* BiSnCuAu in P3m1, neutral Au-site vacancy (VAu), 36-atom cell, chemical potentials of the pure elements: PBE E$_{form}$ 0.74 eV
* Hf2CSi in Pmn21, (100) surface, 9.6 Å film: PBE (remark: doubtful: it includes the strain energy of another functional's geometry) surface energy per unit area 1.94 J/m2
* iridium dioxide in P4$_{2}$/mnm, (100) surface plane, 4.5 Å thick film: BLYP vacuum work function 5.70 eV
* beta-tin Si in I41/amd, neutral H interstitial, 32-atom cell, from the pure elements: PBEsol E$_{form}$ 0.72 eV